Simulation summary

Compound, Space group, System, Method, Result
VTiAs2, Pmc21, on the lattice of VCrAs2, HSE, calculated bandgap energy 0.0 eV
TaNi4Al5, P4/mmm, +1% biaxial strain in the (001) plane, GGA-PBEsol, mean atomic volume 13 Å^3/atom